Computed values

Calculations on an O atom (bonded to 1 In, 1 Ga and 1 Zn at 1.81 to 2.10 Å) in amorphous form of InGaZnO$_4$ (melt-quench model no. 3, without defects) with r2SCAN with semicore states (remark: such values missed their lab check; a learned potential made the glass) yield a nuclear quadrupole coupling constant C_Q of ¹⁷O of 4.97 MHz.